{"compound": "MoTaW₁₄", "space_group": "I4̄2m", "method": "RPBE", "remark": "doubtful: it includes the strain energy of another functional's geometry", "mixing enthalpy with respect to P4̄m2 W₇Mo and P4̄m2 W₇Ta [meV/atom]": -4.791}